DFT results

At the HSE06 level, B on C's site next to interstitial F in 4H-SiC (P63mc) (4H polytype, charge +1, spin 1/2, on the quasi-cubic site of C, about Cs symmetry, nucleus: C with 4 Si at 1.84 to 1.91 Å, 2.92 Å from the atom with the most spin) shows a ¹³C Fermi contact term a of 25.7 MHz, an anisotropic ¹³C HFC A_aniso (A∥ = A_iso + 2A_aniso) of 11.1 MHz, an atomic spin population (Voronoi partitioning) of 0.101 electrons, a s-projected spin magnetization within the atom's PAW sphere of 0.005 electrons and a p-projected spin magnetization within the atom's PAW sphere of 0.059 electrons.